| Compound | Space group | Functional | Result |
|---|---|---|---|
| C28H24HgN2O2S2 | P-1 | r²SCAN+rVV10 | mean Bader basin volume (N) 13.1 Å³; mean Bader basin volume (H) 6.5 Å³; mean Bader basin volume (Hg) 24.9 Å³; mean Bader basin volume (C) 10.8 Å³; mean Bader basin volume (O) 17.0 Å³; mean Bader basin volume (S) 28.2 Å³ |
| La3Ag3Al8 | Immm | r²SCAN | mean Bader basin volume (La) 23.0 Å³; mean Bader basin volume (Ag) 23.8 Å³; mean Bader basin volume (Al) 19.3 Å³ |
| AgCNH2S2 | I-42d | r²SCAN | mean Bader basin volume (Ag) 20.2 Å³; mean Bader basin volume (C) 8.9 Å³; mean Bader basin volume (N) 16.1 Å³; mean Bader basin volume (H) 2.7 Å³; mean Bader basin volume (S) 23.2 Å³ |
| C6H18ClN3O7S | P31c | r²SCAN+rVV10 | mean Bader basin volume (C) 6.2 Å³; mean Bader basin volume (H) 3.3 Å³; mean Bader basin volume (O) 15.6 Å³; mean Bader basin volume (N) 12.2 Å³; mean Bader basin volume (S) 3.5 Å³; mean Bader basin volume (Cl) 35.8 Å³ |
| LaAu6 | C2/c | r²SCAN | mean Bader basin volume (La) 20.1 Å³; mean Bader basin volume (Au) 20.1 Å³ |
| TaRuRhGa | I-4m2 | r²SCAN | mean Bader basin volume (Ta) 12.7 Å³; mean Bader basin volume (Ru) 17.1 Å³; mean Bader basin volume (Rh) 16.9 Å³; mean Bader basin volume (Ga) 12.1 Å³ |
| Ca6PtAs2 | P-62m | r²SCAN+rVV10 | mean Bader basin volume (Ca) 15.8 Å³; mean Bader basin volume (Pt) 54.0 Å³; mean Bader basin volume (As) 43.9 Å³ |
| Cs2RbPu3F12 | R-3m | r²SCAN+U | mean Bader basin volume (Cs) 41.5 Å³; mean Bader basin volume (Rb) 27.7 Å³; mean Bader basin volume (Pu) 19.6 Å³; mean Bader basin volume (F) 19.7 Å³ |
| TiRhPdCu | F-43m | r²SCAN | mean Bader basin volume (Ti) 9.1 Å³; mean Bader basin volume (Rh) 17.6 Å³; mean Bader basin volume (Pd) 17.0 Å³; mean Bader basin volume (Cu) 11.5 Å³ |
| Y4BiTe2Se | P2/m | r²SCAN+rVV10 | mean Bader basin volume (Y) 17.1 Å³; mean Bader basin volume (Bi) 42.0 Å³; mean Bader basin volume (Te) 41.1 Å³; mean Bader basin volume (Se) 33.2 Å³ |
| TlPuO4 | P2_1/c | r²SCAN+U | mean Bader basin volume (Tl) 28.3 Å³; mean Bader basin volume (Pu) 13.6 Å³; mean Bader basin volume (O) 14.7 Å³ |
| KPaTiO5 | C2/c | r²SCAN | mean Bader basin volume (K) 19.7 Å³; mean Bader basin volume (Pa) 15.9 Å³; mean Bader basin volume (Ti) 8.6 Å³; mean Bader basin volume (O) 18.0 Å³ |